DFT results

Task: estimate the HSE06 on r²SCAN geometries result for a Zn atom (bonded to 4 O; 1.93 Å from the defect) at an O vacancy (charge 0; the missing O was bonded to 2 Ga and 1 Zn; nearest metals Ga at 1.5 Å, Ga at 1.6 Å, Zn at 1.9 Å, Zn at 3.1 Å and Ga at 3.7 Å) in low-density amorphous InGaZnO₄ (5.24 g/cm³) (remark: such values missed their lab check; a learned potential made the glass).
Answer: quadrupole coupling C_Q of ⁶⁷Zn -21.1 MHz

Q: What does transition-state theory on HSE06-D3(BJ)//r²SCAN+rVV10 give for the reaction O-H* + Ru(EtCp)(dmpd) → O-Ru(EtCp)* + Hdmpd (Ru(EtCp)(dmpd) = (2,4-dimethylpentadienyl)(ethylcyclopentadienyl)ruthenium) at a full inhibitor layer of bis(dimethylamino)dimethylsilane (bound by SiMe2(NMe2)2 + H* → SiC4H12N* + C2H7N; 2.1 per nm²) on non-crystalline SiO₂ with 4.1 surface OH groups per square nanometer (cell footprint 1.45 nm², gas pressure set to 10 Pa) (remark: not checked against measurements; one patch of a glass that a learned potential made; the slab has a lower form; with estimated vibrations)?
A: The log10 of the net rate per site in s⁻¹, ignoring competing reactions (150 °C) is -14.5, the log10 of the net rate per site in s⁻¹, ignoring competing reactions (250 °C) is -10.7 and the log10 of the net rate per site in s⁻¹, ignoring competing reactions (350 °C) is -8.2.